DFT results

| Compound | System | expt. | Theory | Result |
|---|---|---|---|---|
| Ni | - | Debye temperature = 375 K (fcc) | PBE | elastic Debye temperature 491.7 K |
| hieratite (K$_2$SiF$_6$) | -0.8% uniaxial strain along [001] | - | PET-OMat-S (machine-learned potential) | energy relative to the unstrained cell 0.066 meV/atom; uniaxial stress, positive in tension -0.169 GPa |